SevenNet-0 (machine-learned potential) run on GeLi2O4Sn (space group Cm) finished: formation energy = -1.8 eV/atom